First-principles data

- SrBi2HfS5O [#1]: SCAN (remark: doubtful: it includes the strain energy of another functional's geometry) mixing energy relative to SrBi2HfO6 and SrBi2HfS6 in the R3 structure -16.44 meV atom⁻¹
- SrBi2HfS4O2 [P1]: SCAN (remark: doubtful: it includes the strain energy of another functional's geometry) mixing energy relative to SrBi2HfO6 and SrBi2HfS6 in the R3 structure -19.00 meV atom⁻¹